DFT results

Formula, Space group, Theory, Volume [A^3/atom]
Ir2IBr5, "P1, triclinic", r2SCAN+rVV10, 27
CaLaPt4In2, "P-6m2, hexagonal", DFT (PBEsol), 21
ScTiTaO6, "P42nm, tetragonal", SevenNet-0+D3(BJ) (machine-learned potential), 11
Sc2InS, R3m, vdW-DF3-opt2, 21